compound	space group	system	method	result
Ti4Mo3	Cm	at 5 GPa	r2SCAN	mean density of states in a window of roughly ±0.2 eV centred on EF 1.066 states/eV per atom
D03 AlCu3	-	-0.75% (110) biaxial strain	r2SCAN	mean density of states in a window of roughly ±0.2 eV centred on EF 0.252 states/eV per atom; Fermi velocity averaged over the Fermi surface 12.31 10⁵ m/s; energy difference ΔE with respect to the unstrained lattice 1.501 meV per atom; mean biaxial stress (tension positive) -2.389 GPa
orthorhombic intermetallic Ta3Mo5	Imm2	P = 4 GPa	PBEsol	mean density of states in a window of roughly ±0.2 eV centred on EF 0.480 states/eV per atom
tetragonal intermetallic YHg2Ga2	I4/mmm	with the lattice vectors of YZn2Ga2	PBEsol	mean density of states in a window of roughly ±0.2 eV centred on EF 0.252 states/eV per atom